Crystal & Symmetry & System & Functional & Site-averaged carbon 1s XPS binding energy calculated with a core hole [eV] & Largest C 1s core-level shift between any two sites [eV] \\
\hline
LuScMo2C4 & P-3m1, No. 164 & element: C & r2SCAN, with a core hole & 281.75 & 0.00 \\